Calculated properties

Compound	Symmetry	Case	Method	Result
CLLC	P4/mmm	-2% biaxial strain in the (001) plane	PBE	average volume per atom 31.4 A^3/atom
zinc silicon nitride	R3m	+1% biaxial strain in the (0001) plane	PBE	strain energy Es 2.446 meV/atom; avg. in-plane stress (+ = tension) 3.727 GPa
In1 N4 Sc2 Y1	Pmmm	+3% biaxial strain in the (100) plane	vdW-DF	electron band mass 0.30 m₀
Ge5 Sn7	Pmm2	-	PBEsol	average DOS within approximately ±0.4 eV of the Fermi level 0.110 states/eV per atom